Calculated properties

## CrPd₂Au (space group P4/mmm), neutral Au_Pd center, 32-atom cell
r²SCAN+rVV10 results
density of electronic states g(E) within roughly 0.4 eV on either side of the Fermi level: 0.803 states/eV per atom
electron spin polarization in an energy window around EF: 62.73 %
cell spin magnetic moment: 29.36 μ_B
largest atomic spin magnetic moment: 3.615 μ_B